{"formula": "monoclinic C11H15Cl6NO3", "sg": "P21, monoclinic", "xc": "r2SCAN+rVV10", "Bader partial charge averaged over C sites [e]": 0.40, "Bader partial charge averaged over H sites [e]": 0.12, "Bader partial charge averaged over O sites [e]": -1.25, "Bader partial charge averaged over N sites [e]": -1.29, "Bader partial charge averaged over Cl sites [e]": -0.19}
{"formula": "monoclinic C4H6CuN6Na2O4", "sg": "P2/c, monoclinic", "xc": "r2SCAN+rVV10", "Bader partial charge averaged over Na sites [e]": 0.90, "Bader partial charge averaged over Cu sites [e]": 1.13, "Bader partial charge averaged over C sites [e]": 0.83, "Bader partial charge averaged over O sites [e]": -1.29, "Bader partial charge averaged over N sites [e]": -0.23, "Bader partial charge averaged over H sites [e]": 0.05}
{"formula": "orthorhombic NaMoO2(AsO4)", "sg": "Pca21, orthorhombic", "xc": "r2SCAN meta-GGA", "Bader partial charge averaged over Na sites [e]": 0.91, "Bader partial charge averaged over Mo sites [e]": 2.85, "Bader partial charge averaged over As sites [e]": 2.86, "Bader partial charge averaged over O sites [e]": -1.10}
{"formula": "orthorhombic Sr2AuZn", "sg": "Amm2, orthorhombic", "xc": "r2SCAN meta-GGA", "Bader partial charge averaged over Sr sites [e]": 1.27, "Bader partial charge averaged over Au sites [e]": -1.67, "Bader partial charge averaged over Zn sites [e]": -0.88}